Relaxed structures from a DFT study of these cases:
- an N vacancy with added F near the interface of Si3N4 on Si(001)
- an N vacancy near the interface of Si3N4 on Si(001)

They can include metastable forms and reference structures, such as a clean host or a free molecule. Learned potentials proposed many of the starting structures, and made any amorphous part.

A periodic cell (FH18N71Si163, charge -1, net moment 1 μB), relaxed in HSE06:
253
Lattice="11.5491 0 0 0 11.5491 0 0.5542 0.4135 28.1478" pbc="T T T"
H 7.175 2.528 0.006
N 6.845 3.498 0.057
N 11.401 5.011 0.088
Si 6.573 8.897 0.061
H 0.015 6.005 0.179
N 6.589 10.578 0.203
N 4.013 3.952 0.476
N 4.151 0.169 0.602
Si 9.722 0.437 0.829
Si 9.93 4.521 0.974
Si 9.735 8.444 0.981
Si 2.454 3.482 1.148
Si 5.613 3.787 1.22
Si 2.54 11.517 1.262
Si 2.805 7.73 1.359
Si 5.636 11.372 1.444
Si 5.197 7.819 1.576
Si 9.964 2.357 2.231
Si 2.102 5.67 2.353
Si 9.768 6.363 2.373
Si 5.863 5.793 2.523
Si 9.623 10.188 2.495
Si 5.966 1.903 2.584
Si 2.147 9.643 2.603
Si 2.256 1.821 2.71
Si 5.693 9.656 2.968
Si 8.014 2.169 3.724
Si 0.166 6.059 3.714
Si 0.19 2.157 3.803
Si 7.859 6.056 3.77
Si 0.081 9.89 3.787
Si 3.939 5.781 3.895
Si 7.81 9.853 3.965
Si 4.125 1.944 4.068
Si 3.813 9.746 4.247
Si 0.159 4.12 5.122
Si 7.903 4.09 5.117
Si 0.14 0.238 5.207
Si 7.867 0.283 5.228
Si 0.139 7.935 5.151
Si 7.827 7.893 5.245
Si 4.015 3.943 5.31
Si 3.916 7.708 5.329
Si 3.972 0.141 5.508
Si 9.797 4.081 6.52
Si 9.778 0.204 6.606
Si 2.034 4.054 6.575
Si 5.989 4.059 6.559
Si 1.988 7.867 6.623
Si 5.899 7.862 6.6
Si 9.778 7.881 6.558
Si 1.981 0.229 6.704
Si 5.982 0.211 6.688
Si 9.772 2.179 7.918
Si 9.773 5.976 7.937
Si 2.001 2.184 8.001
Si 5.935 2.179 7.975
Si 2.014 5.958 7.967
Si 5.926 5.96 7.959
Si 2.029 9.793 7.981
Si 5.933 9.783 7.976
Si 9.766 9.794 7.954
Si 3.974 2.198 9.304
Si 7.862 2.193 9.307
Si 3.966 6 9.288
Si 7.843 5.988 9.305
Si 11.668 5.972 9.337
Si 3.979 9.813 9.31
Si 7.843 9.776 9.341
Si 11.64 2.192 9.353
Si 11.674 9.781 9.354
Si 3.971 0.227 10.599
Si 7.833 0.233 10.589
Si 11.666 0.217 10.621
Si 3.952 4.122 10.687
Si 7.826 4.11 10.702
Si 11.655 4.109 10.741
Si 3.968 7.89 10.705
Si 7.822 7.855 10.736
Si 11.685 7.857 10.748
Si 9.737 0.187 11.944
Si 5.903 0.271 11.927
Si 2.051 0.261 11.953
Si 5.873 4.156 12.043
Si 2.049 4.137 12.085
Si 9.729 4.13 12.084
Si 9.747 7.823 12.096
Si 2.071 7.885 12.131
Si 5.871 7.878 12.103
Si 9.745 2.12 13.254
Si 2.067 2.168 13.342
Si 5.812 2.194 13.292
Si 9.721 9.817 13.304
Si 2.024 9.922 13.332
Si 5.927 9.916 13.285
Si 2.089 5.976 13.598
Si 5.838 5.98 13.577
Si 9.735 5.969 13.595
Si 7.784 2.101 14.496
Si 11.652 2.102 14.601
Si 4.002 10.079 14.58
Si 7.827 9.787 14.678
Si 11.61 9.867 14.654
Si 3.948 2.284 14.758
Si 7.762 5.961 14.965
Si 11.697 5.958 14.966
Si 3.973 5.966 15.111
Si 7.801 0.24 15.867
Si 11.538 0.241 16
Si 7.819 3.819 16.044
Si 4.036 8.249 15.954
Si 3.961 0.391 16.085
Si 11.69 3.85 16.14
Si 11.69 8.045 16.128
Si 7.758 7.993 16.249
Si 3.97 3.855 16.584
Si 2.151 8.675 17.239
Si 1.922 0.262 17.31
Si 5.998 0.284 17.334
Si 9.585 0.79 17.268
Si 9.725 3.25 17.274
H 9.704 9.933 17.268
Si 9.759 8.435 17.425
Si 5.804 8.656 17.456
Si 6.19 3.232 17.646
Si 1.8 3.324 17.783
N 1.989 10.259 18.098
N 5.952 10.28 18.115
N 1.619 1.624 18.421
N 2.387 7.405 18.362
N 6.382 1.601 18.451
N 6.621 4.483 18.839
H 11.377 6.59 18.849
N 5.403 7.709 18.828
N 9.711 4.061 18.873
N 1.292 4.467 19.04
H 5.389 10.283 18.962
H 6.13 7.08 19.143
N 3.879 5.426 19.335
Si 1.005 7.324 19.396
Si 3.867 7.241 19.467
Si 9.209 11.595 19.535
Si 8.135 4.188 19.683
F 4.574 3.024 19.802
Si 11.262 4.158 19.762
Si 10.124 8.668 19.751
Si 1.743 9.956 19.794
Si 0.794 1.184 19.931
Si 5.211 4.507 19.874
N 11.86 8.867 19.861
N 10.877 11.823 19.967
Si 7.135 1.258 20.112
Si 2.411 5.104 20.23
N 9.126 10.003 20.246
N 3.03 8.954 20.281
N 11.814 2.688 20.53
N 7.639 2.804 20.621
H 11.045 11.118 20.669
N 1.697 6.599 20.766
N 1.746 11.434 20.789
H 6.285 8.91 20.862
N 9.37 7.698 21.03
N 8.371 5.087 21.151
N 10.963 4.934 21.317
N 4.223 7.054 21.334
H 3.942 9.867 21.276
N 6.155 0.674 21.503
N 5.654 4.819 21.505
Si 2.752 7.825 21.504
H 6.519 5.354 21.559
Si 8.471 9.165 21.625
N 2.963 4.433 21.744
Si 9.637 6.11 21.74
N 6.755 9.345 21.654
Si 11.189 3.276 21.978
Si 8.284 3.581 22
N 4.164 10.508 22.079
Si 4.29 5.584 22.181
Si 2.798 11.528 22.241
N 3.323 1.623 22.258
Si 5.089 1.883 22.265
N 9.701 2.632 22.349
Si 5.843 10.662 22.316
H 11.536 8.661 22.433
Si 2.552 3.083 22.736
H 11.04 11.522 22.868
N 2.311 8.323 22.998
N 0.85 2.952 23.125
N 11.307 7.905 23.061
H 0.983 5.306 23.301
N 9.005 9.487 23.294
N 9.311 6.375 23.472
N 8.008 3.791 23.716
N 2.151 10.962 23.843
Si 9.104 2.388 23.919
N 4.28 5.859 23.892
Si 1.162 7.482 23.896
Si 9.844 8.031 23.878
N 10.904 11.495 23.872
N 8.255 0.911 23.978
N 5.467 1.902 23.978
N 1.458 5.84 24.014
H 4.447 7.965 24.145
N 6.203 10.761 24.056
N 3.094 3.479 24.315
Si 2.701 9.351 24.277
Si 9.251 11.035 24.251
Si 8.41 5.293 24.509
Si 6.641 0.81 24.577
Si 2.856 5.157 24.706
N 4.307 8.815 24.683
Si 0.49 2.787 24.789
Si 0.827 11.574 24.806
N 7.059 6.252 24.926
N 10.329 2.56 25.017
Si 5.507 5.599 25.031
Si 4.453 2.747 25.104
N 1.458 8.454 25.302
Si 5.586 9.731 25.288
N 1.278 1.523 25.573
N 10.142 8.369 25.593
N 5.215 4.105 25.812
N 11.987 4.127 25.84
N 8.842 10.792 25.933
N 9.12 4.852 26.042
Si 10.369 3.741 26.222
N 11.944 10.71 26.169
N 6.594 0.955 26.301
N 7.005 8.793 26.322
Si 11.709 9.032 26.258
N 3.911 1.711 26.371
N 2.816 5.334 26.445
Si 8.85 9.174 26.395
Si 6.777 7.03 26.471
N 4.771 10.539 26.529
N 5.195 6.492 26.572
Si 5.024 0.593 27.034
Si 2.288 1.728 26.974
H 4.029 10 26.951
Si 1.416 4.588 27.121
Si 4.426 5.049 27.067
Si 8.022 11.886 27.113
H 10.353 3.236 27.603
Si 8.578 5.033 27.697
N 7.78 6.532 27.732
Si 12.004 11.064 27.845
N 9.041 1.314 27.949
N 2.047 3.209 27.943
N 11.616 9.241 28.036
N 2.022 11.899 28.035
H 8.384 7.26 28.101
H 2.987 8.334 28.076
N 8.853 8.934 28.098

A periodic cell (FH18N71Si163, charge -2), relaxed in HSE06:
253
Lattice="11.5491 0 0 0 11.5491 0 0.5542 0.4135 28.1478" pbc="T T T"
H 7.174 2.514 0.006
N 6.847 3.484 0.061
N 11.402 5.015 0.091
Si 6.575 8.878 0.061
H 11.545 6.015 0.161
N 6.605 10.555 0.231
N 4.007 3.945 0.477
N 4.149 0.143 0.614
Si 9.724 0.429 0.834
Si 9.929 4.515 0.965
Si 9.734 8.436 0.982
Si 2.449 3.477 1.145
Si 5.608 3.775 1.215
Si 2.537 11.508 1.266
Si 2.804 7.721 1.363
Si 5.634 11.352 1.45
Si 5.196 7.808 1.58
Si 9.967 2.353 2.228
Si 2.098 5.661 2.354
Si 9.766 6.353 2.372
Si 5.86 5.78 2.522
Si 9.622 10.178 2.499
Si 5.963 1.89 2.58
Si 2.142 9.634 2.607
Si 2.257 1.816 2.709
Si 5.69 9.641 2.977
Si 8.014 2.163 3.72
Si 0.164 6.051 3.715
Si 0.191 2.151 3.802
Si 7.856 6.048 3.768
Si 0.078 9.881 3.791
Si 3.937 5.772 3.896
Si 7.808 9.844 3.968
Si 4.126 1.938 4.067
Si 3.809 9.738 4.251
Si 0.158 4.113 5.123
Si 7.901 4.083 5.115
Si 0.139 0.232 5.207
Si 7.865 0.278 5.226
Si 0.138 7.926 5.154
Si 7.826 7.884 5.246
Si 4.014 3.936 5.311
Si 3.914 7.699 5.331
Si 3.97 0.136 5.508
Si 9.795 4.076 6.519
Si 9.776 0.199 6.606
Si 2.033 4.048 6.576
Si 5.988 4.055 6.558
Si 1.987 7.86 6.624
Si 5.897 7.857 6.6
Si 9.777 7.874 6.56
Si 1.98 0.225 6.705
Si 5.982 0.207 6.687
Si 9.771 2.174 7.918
Si 9.773 5.97 7.938
Si 2 2.179 8.002
Si 5.934 2.175 7.975
Si 2.014 5.953 7.968
Si 5.925 5.956 7.959
Si 2.029 9.788 7.98
Si 5.933 9.778 7.974
Si 9.765 9.79 7.953
Si 3.973 2.195 9.304
Si 7.861 2.191 9.307
Si 3.966 5.997 9.289
Si 7.842 5.985 9.306
Si 11.667 5.969 9.337
Si 3.979 9.81 9.309
Si 7.842 9.773 9.341
Si 11.639 2.189 9.353
Si 11.674 9.777 9.352
Si 3.972 0.224 10.598
Si 7.832 0.231 10.588
Si 11.667 0.213 10.62
Si 3.952 4.12 10.687
Si 7.825 4.108 10.703
Si 11.656 4.107 10.741
Si 3.968 7.888 10.705
Si 7.822 7.853 10.736
Si 11.684 7.855 10.747
Si 9.738 0.186 11.941
Si 5.903 0.27 11.927
Si 2.052 0.259 11.952
Si 5.872 4.156 12.044
Si 2.05 4.137 12.086
Si 9.73 4.13 12.082
Si 9.748 7.822 12.096
Si 2.071 7.884 12.13
Si 5.871 7.878 12.104
Si 9.751 2.121 13.248
Si 2.072 2.167 13.341
Si 5.813 2.193 13.292
Si 9.718 9.818 13.302
Si 2.023 9.921 13.331
Si 5.928 9.917 13.286
Si 2.09 5.978 13.598
Si 5.838 5.98 13.579
Si 9.735 5.968 13.595
Si 7.792 2.103 14.487
Si 11.657 2.105 14.598
Si 4 10.081 14.58
Si 7.826 9.787 14.68
Si 11.606 9.872 14.653
Si 3.951 2.289 14.76
Si 7.762 5.955 14.965
Si 11.698 5.96 14.966
Si 3.972 5.967 15.115
Si 7.806 0.247 15.861
Si 11.534 0.247 15.999
Si 7.823 3.812 16.041
Si 4.029 8.253 15.956
Si 3.96 0.393 16.084
Si 11.702 3.851 16.137
Si 11.68 8.051 16.124
Si 7.754 7.989 16.248
Si 3.978 3.858 16.592
Si 2.139 8.687 17.234
Si 1.918 0.27 17.31
Si 6.002 0.295 17.328
Si 9.584 0.795 17.272
Si 9.737 3.257 17.268
H 9.693 9.933 17.258
Si 9.752 8.436 17.429
Si 5.801 8.664 17.455
Si 6.199 3.229 17.652
Si 1.81 3.326 17.79
N 1.981 10.266 18.091
N 5.97 10.288 18.096
N 2.375 7.419 18.349
N 1.62 1.627 18.42
N 6.381 1.6 18.443
N 6.651 4.508 18.797
H 11.376 6.593 18.834
N 5.395 7.744 18.839
N 9.736 4.082 18.852
N 1.306 4.468 19.041
H 5.478 10.288 18.985
H 6.124 7.134 19.184
N 3.88 5.472 19.312
Si 0.999 7.33 19.389
Si 3.853 7.28 19.477
Si 9.201 11.603 19.548
F 4.595 3.101 19.719
Si 8.155 4.196 19.663
Si 11.275 4.163 19.762
Si 5.241 4.575 19.837
Si 10.117 8.673 19.76
Si 1.736 9.965 19.793
Si 0.796 1.183 19.942
N 11.851 8.872 19.851
N 10.878 11.82 19.961
Si 7.127 1.253 20.134
Si 2.429 5.118 20.226
N 3.014 8.952 20.271
N 9.12 10.005 20.253
N 11.803 2.686 20.526
N 7.665 2.807 20.57
H 11.047 11.109 20.657
N 1.687 6.605 20.757
N 1.745 11.431 20.788
H 6.266 8.879 20.898
N 9.371 7.698 21.034
N 8.392 5.086 21.131
N 10.975 4.94 21.314
N 4.203 7.082 21.343
H 3.955 9.86 21.304
N 5.729 4.988 21.418
H 6.502 5.645 21.415
N 6.195 0.66 21.514
Si 2.73 7.832 21.507
Si 8.46 9.163 21.632
N 2.988 4.45 21.734
Si 9.644 6.102 21.734
N 6.748 9.325 21.675
Si 11.176 3.278 21.977
Si 8.223 3.589 21.988
N 4.168 10.501 22.098
Si 4.317 5.594 22.162
Si 2.82 11.553 22.247
N 3.32 1.621 22.256
Si 5.173 2.071 22.256
N 9.673 2.652 22.341
Si 5.853 10.686 22.314
H 11.537 8.665 22.452
Si 2.583 3.073 22.718
H 11.039 11.503 22.88
N 2.295 8.331 23
N 0.855 2.97 23.112
N 11.305 7.901 23.067
H 1.012 5.307 23.279
N 9.007 9.486 23.3
N 9.308 6.372 23.469
N 7.987 3.796 23.718
Si 9.089 2.395 23.909
N 4.295 5.842 23.881
Si 1.161 7.477 23.903
Si 9.84 8.027 23.878
N 2.15 10.961 23.857
N 10.9 11.489 23.883
N 8.25 0.914 24.009
N 5.42 1.815 24.041
N 1.467 5.836 24.01
H 4.444 7.969 24.134
N 6.231 10.731 24.065
N 3.081 3.467 24.324
Si 2.697 9.355 24.276
Si 9.243 11.038 24.262
Si 8.406 5.29 24.502
Si 6.624 0.789 24.601
Si 2.866 5.145 24.694
N 4.296 8.804 24.693
Si 0.501 2.799 24.773
Si 0.828 11.575 24.81
N 7.06 6.25 24.932
N 10.332 2.571 24.995
Si 5.512 5.58 25.026
Si 4.446 2.72 25.107
N 1.456 8.445 25.311
Si 5.58 9.725 25.282
N 1.262 1.527 25.584
N 10.14 8.358 25.598
N 5.209 4.092 25.814
N 11.983 4.132 25.84
N 9.116 4.848 26.041
N 8.848 10.782 25.951
Si 10.367 3.737 26.207
N 11.944 10.705 26.176
N 6.596 0.929 26.334
N 7.006 8.781 26.339
Si 11.706 9.027 26.257
N 3.9 1.719 26.412
N 2.815 5.328 26.441
Si 8.85 9.162 26.399
Si 6.774 7.019 26.474
N 4.768 10.528 26.534
N 5.194 6.48 26.574
H 4.008 9.995 26.932
Si 5.015 0.585 27.038
Si 2.275 1.73 26.983
Si 1.413 4.592 27.115
Si 4.423 5.037 27.059
Si 8.021 11.869 27.13
H 10.345 3.232 27.591
Si 8.574 5.021 27.691
N 7.771 6.517 27.743
Si 12 11.056 27.848
N 9.036 1.305 27.967
N 2.027 3.213 27.955
N 11.615 9.234 28.041
N 2.011 11.899 28.049
H 8.384 7.244 28.1
H 2.983 8.324 28.082
N 8.855 8.913 28.104

A periodic cell (H18N72Si163), relaxed in r2SCAN:
253
Lattice="11.5491 0 0 0 11.5491 0 0.5542 0.4135 28.1478" pbc="T T T"
N 6.86 3.503 0.033
N 11.416 5.013 0.052
Si 6.581 8.918 0.051
N 6.589 10.608 0.145
H 0.099 5.989 0.202
N 4.038 3.896 0.427
N 4.161 0.208 0.55
Si 9.719 0.457 0.773
Si 9.948 4.544 0.966
Si 9.745 8.451 0.974
Si 2.475 3.457 1.112
Si 5.627 3.787 1.201
Si 2.554 11.527 1.222
Si 2.804 7.744 1.323
Si 5.644 11.403 1.397
Si 5.199 7.842 1.552
Si 9.965 2.373 2.206
Si 2.119 5.68 2.326
Si 9.78 6.385 2.365
Si 5.863 5.811 2.499
Si 9.624 10.216 2.464
Si 5.974 1.92 2.572
Si 2.149 9.661 2.571
Si 2.255 1.823 2.689
Si 5.694 9.69 2.934
Si 8.019 2.2 3.711
Si 0.182 6.087 3.698
Si 0.191 2.185 3.78
Si 7.859 6.083 3.751
Si 0.083 9.926 3.761
Si 3.944 5.81 3.884
Si 7.809 9.887 3.937
Si 4.124 1.976 4.048
Si 3.815 9.777 4.221
Si 7.902 4.124 5.106
Si 0.159 4.151 5.108
Si 0.14 7.972 5.133
Si 0.138 0.272 5.188
Si 7.865 0.316 5.209
Si 7.825 7.928 5.225
Si 4.011 3.975 5.302
Si 3.913 7.745 5.32
Si 3.97 0.175 5.486
Si 9.796 4.125 6.512
Si 9.775 7.924 6.544
Si 9.774 0.248 6.588
Si 2.027 4.1 6.573
Si 5.986 4.099 6.552
Si 1.981 7.916 6.616
Si 5.898 7.904 6.589
Si 1.98 0.278 6.684
Si 5.98 0.254 6.669
Si 9.766 2.22 7.908
Si 9.767 6.024 7.934
Si 9.758 9.846 7.938
Si 1.995 2.227 7.993
Si 5.934 2.218 7.968
Si 1.995 6.011 7.973
Si 5.92 6.006 7.954
Si 5.928 9.832 7.961
Si 2.02 9.852 7.968
Si 3.968 2.247 9.294
Si 7.86 2.236 9.307
Si 11.631 2.24 9.347
Si 7.836 6.042 9.308
Si 3.957 6.059 9.284
Si 7.835 9.838 9.329
Si 3.971 9.877 9.294
Si 11.663 9.86 9.34
Si 11.646 6.032 9.361
Si 3.961 0.284 10.598
Si 7.827 0.281 10.603
Si 11.645 0.28 10.641
Si 11.636 4.145 10.75
Si 3.941 4.174 10.674
Si 7.822 4.159 10.701
Si 7.813 7.927 10.727
Si 3.957 7.963 10.692
Si 11.66 7.957 10.742
Si 5.889 0.334 11.933
Si 9.718 0.249 11.985
Si 2.042 0.317 11.959
Si 5.86 4.217 12.03
Si 2.042 4.174 12.079
Si 9.71 4.168 12.108
Si 2.054 7.975 12.109
Si 5.86 7.983 12.091
Si 9.726 7.958 12.103
Si 9.678 2.165 13.323
Si 5.785 2.263 13.295
Si 5.915 10.005 13.322
Si 2.054 2.212 13.363
Si 9.674 9.918 13.404
Si 2.009 9.99 13.352
Si 2.053 6.051 13.537
Si 5.845 6.07 13.527
Si 9.78 6.076 13.533
Si 11.629 2.123 14.607
Si 7.688 2.166 14.591
Si 3.985 10.169 14.612
Si 11.617 9.89 14.702
Si 3.948 2.312 14.793
Si 7.814 6.165 14.843
Si 7.754 9.994 14.803
Si 11.706 6.023 14.963
Si 3.939 6.087 15.004
Si 7.907 4.066 15.919
Si 4.045 8.307 15.935
Si 11.491 0.27 16.019
Si 7.561 0.421 16.144
Si 11.651 3.894 16.109
Si 3.904 0.431 16.187
Si 7.776 8.101 16.238
Si 11.769 8.066 16.2
Si 3.819 4.028 16.478
Si 1.859 0.262 17.343
Si 9.539 0.859 17.269
Si 9.687 3.321 17.262
Si 6.075 4.081 17.286
H 9.777 9.951 17.336
Si 9.793 8.445 17.424
Si 2.271 8.681 17.35
Si 5.796 8.574 17.457
Si 5.716 0.276 17.765
Si 1.726 3.348 17.763
N 2.008 10.269 18.177
N 5.822 10.137 18.258
N 1.58 1.664 18.418
N 2.607 7.401 18.494
N 5.507 7.327 18.625
H 11.522 6.596 18.713
N 9.664 4.119 18.856
N 6.548 4.354 18.894
N 1.222 4.474 19.02
H 6.332 6.979 19.1
N 5.934 1.364 19.169
H 6.071 10.021 19.241
Si 4.08 6.716 19.33
N 3.892 4.968 19.355
Si 1.091 7.294 19.384
Si 9.232 11.575 19.496
Si 8.12 4.15 19.706
Si 10.13 8.64 19.744
Si 11.197 4.177 19.757
Si 0.76 1.245 19.938
N 11.881 8.816 19.852
Si 1.612 10.041 19.87
N 10.882 11.813 19.913
Si 5.195 3.898 20.011
N 4.982 2.126 20.106
N 9.118 9.982 20.226
Si 7.294 1.148 20.314
Si 2.347 4.98 20.253
N 11.749 2.722 20.532
N 7.71 2.774 20.648
N 2.88 9.181 20.585
H 3.757 9.691 20.639
H 11.008 11.241 20.74
N 1.735 6.548 20.752
N 1.64 11.511 20.811
N 9.361 7.668 21.002
N 4.286 6.925 21.144
N 8.305 5.089 21.169
N 10.918 4.962 21.288
H 6.15 8.387 21.396
Si 2.821 7.742 21.466
N 5.579 4.525 21.585
H 6.46 5.046 21.569
Si 8.46 9.11 21.603
N 6.724 9.192 21.639
N 6.581 0.514 21.707
N 2.917 4.387 21.748
Si 9.607 6.1 21.73
Si 4.909 1.302 21.963
Si 11.166 3.325 21.998
Si 8.279 3.581 22.043
N 4.361 11.094 21.971
Si 4.284 5.468 22.141
N 3.149 1.663 22.222
Si 2.73 11.549 22.225
Si 5.958 10.582 22.345
N 9.701 2.659 22.393
H 11.61 8.785 22.537
Si 2.475 3.084 22.769
H 11.036 11.539 22.831
N 11.356 7.946 23.046
N 2.471 8.092 23.038
N 0.786 2.961 23.146
N 9.023 9.47 23.256
N 9.366 6.365 23.468
N 5.4 1.831 23.733
N 7.996 3.793 23.752
N 4.28 5.857 23.831
N 2.148 10.831 23.772
N 10.916 11.473 23.837
Si 1.187 7.406 23.868
Si 9.883 8.034 23.863
N 8.271 0.903 23.981
Si 9.089 2.379 23.955
N 1.424 5.764 24.02
N 6.268 10.685 24.075
H 4.487 7.884 24.203
Si 9.251 11.027 24.226
N 3.081 3.479 24.302
Si 2.725 9.24 24.28
Si 6.608 0.808 24.448
H 0.64 5.259 24.421
Si 8.434 5.299 24.515
N 4.363 8.796 24.634
Si 2.871 5.148 24.688
Si 11.996 2.723 24.794
Si 0.847 11.511 24.757
Si 4.472 2.692 24.95
N 7.076 6.268 24.879
Si 5.535 5.566 24.97
N 10.3 2.506 25.074
N 1.468 8.408 25.28
Si 5.624 9.703 25.307
N 1.302 1.47 25.509
N 10.157 8.347 25.584
N 5.249 4.049 25.708
N 11.981 4.085 25.838
N 8.862 10.775 25.909
N 9.146 4.86 26.046
N 11.967 10.674 26.134
N 6.584 0.97 26.2
Si 10.358 3.713 26.25
Si 11.73 8.999 26.25
N 3.926 1.693 26.272
N 7.008 8.778 26.319
N 2.844 5.288 26.427
Si 6.777 7.015 26.445
Si 8.865 9.162 26.386
N 5.209 6.434 26.524
N 4.774 10.531 26.51
Si 2.32 1.704 26.909
Si 5.035 0.603 26.971
Si 4.463 4.97 27.006
H 4.03 10.007 26.952
Si 8.015 11.907 27.033
Si 1.437 4.563 27.107
H 10.38 3.258 27.641
Si 8.593 5.049 27.701
N 7.78 6.536 27.712
Si 12.02 11.06 27.807
N 9.038 1.334 27.882
N 2.059 3.172 27.908
H 2.983 8.347 28.04
N 11.63 9.232 28.024
N 2.046 11.885 27.985
H 7.745 2.946 28.124
H 8.371 7.275 28.087
N 8.861 8.941 28.092
